According to PBE+D3(BJ), monoclinic Al3InP2As2 (Pm, monoclinic) ((001)-plane biaxial strain: +2.4%, cell clamped out of plane) (remark: doubtful) has an effective mass of electrons of 0.20 mₑ.
At the PBE level, a freestanding sheet of SnS2 (biaxially strained in plane by +1%) shows an effective mass of electrons of 0.39 mₑ.
At the PBE level, rhombohedral WTiLi2O6 (R3, rhombohedral) (remark: doubtful) shows an effective mass of electrons of 1.43 mₑ.
According to PBE, zinc-blende AlP (F-43m) has an effective mass of electrons of 0.32 mₑ.